Calculated properties

Fe in Im-3m, cleavage through a sheet of Al on Fe sites in the (100) plane, 3.22 Al per nm² or 1 per 4 primitive cells of the plane, neutral cell, cut between atomic planes 1.39 Å apart | r2SCAN on rescaled PBEsol geometries (remark: not checked against measurements) | change in the rigid work of separation per Al atom (from the pure crystal's): -0.34 eV | peak traction (in rigid separation, estimated at PBEsol's peak opening): 29.6 GPa | relative change in the peak traction (from the pure crystal's, estimated at PBEsol's peak opening): -8.3 %
cubic cobalt disilicide in No. 225, cleavage fracture on a (111) plane decorated with Al_Si substitutional defects, fluorite-type structure, 2.05 Al per nm² or 1 per 4 primitive cells of the plane, neutral cell, cut between atomic planes 1.53 Å apart, with Si outermost on both sides | PBEsol on rescaled r2SCAN geometries (remark: not checked against measurements) | change in the rigid work of separation per Al atom (from the pure crystal's): 0.07 eV | peak traction (in rigid separation, estimated at r2SCAN's peak opening): 28.3 GPa | relative change in the peak traction (from the pure crystal's, estimated at r2SCAN's peak opening): -2.9 %